Computed values

crystal, space group, functional, result
BaGe₂Ni₂, Cmcm, r2SCAN, partial DOS of Ba 5d states at EF per eV and Ba atom 0.19; partial DOS of Ni 3d states at EF per eV and Ni atom 0.39; partial DOS of Ge 4s states at EF per eV and Ge atom 0.033; partial DOS of Ge 4p states at EF per eV and Ge atom 0.23
Ca2In3Ga2, C2/m, r2SCAN, partial DOS of Ca 3d states at EF per eV and Ca atom 0.42; partial DOS of In 5s states at EF per eV and In atom 0.099; partial DOS of In 5p states at EF per eV and In atom 0.37; partial DOS of Ga 4s states at EF per eV and Ga atom 0.035; partial DOS of Ga 4p states at EF per eV and Ga atom 0.35